| Crystal | Case | Theory | Remark | Mean Born charge of silicon [e] | Mean Born charge of hafnium [e] | Mean Born charge of tin [e] | Mean Born charge of oxygen [e] |
|---|---|---|---|---|---|---|---|
| tetragonal P42/nmc HfO2 with Si and Sn substituting 6.25% and 6.25% of the cations, respectively | zero stress, one Hf28Si2Sn2O64 special quasirandom structure (SQS) | r2SCAN+rVV10 | the tetragonal cell is distorted, and is tetragonal only on average | 3.86 | 5.19 | 4.46 | -2.53 |